First-principles data

[PBEsol ΔSCF on r²SCAN+rVV10 geometries] clean monoclinic ZrO2(001) surface, C atom (in CH3O; bonded to 3 H and O) of reacted MeOH (split into CH3O (on Zr) and H (on O)), 0.93 nm⁻² coverage (remark: not checked against measurements; the surface is metastable, as it has a lower form; other products may be lower): C 1s binding energy shift relative to C bonded to 3 H and O in gas-phase methanol = -0.84 eV
[r²SCAN ΔSCF on r²SCAN+rVV10 geometries] pristine InP(110), C atom (in C2H6Al; bonded to 3 H and Al; C-Al 1.95 Å) of the adsorbed product of the step AlMe3 → AlMe2* + Me*, 0.68 nm⁻² coverage (remark: not checked against measurements; the product may have lower forms): chemical shift of the carbon 1s binding energy relative to carbon bound to 3 H and Al in vapour-phase trimethylaluminium = -1.18 eV, initial-state C 1s CLS (ref.: C bonded to 3 H and Al in gas-phase TMA, AlMe3) = 0.41 eV, ΔBE_final(C 1s) vs. gas-phase AlMe3, C with 3 H and Al neighbours = -1.59 eV
[RPBE on r²SCAN geometries] Ta4N3 in I4/mmm, #139, migration of the Mg interstitial, rock-salt (B1) derivative with ordered vacancies (remark: not checked against measurements): activation energy for migration within the (001) plane = 2.30 eV, upper-bound activation energy for migration in three dimensions = 2.78 eV, solution energy at the highest saddle point, relative to bulk Mg = 9.99 eV
[G0W0@ωB97X-D3(BJ)//ωB97X-D3(BJ)] gaseous WCpH2, name: (cyclopentadienyl)dihydridotungsten (remark: not checked against measurements; a ground state's spin is unsure): ionisation energy of occupied level 13, counted from the highest, degenerate levels grouped = 14.6 eV, ionisation energy of occupied level 14, counted from the highest, degenerate levels grouped = 14.7 eV, ionisation energy of occupied level 15, counted from the highest, degenerate levels grouped = 18.4 eV, ionisation energy of occupied level 16, counted from the highest, degenerate levels grouped = 18.8 eV, ionisation energy of occupied level 17, counted from the highest, degenerate levels grouped = 23.4 eV, ionisation energy of occupied level 18, counted from the highest, degenerate levels grouped = 27.9 eV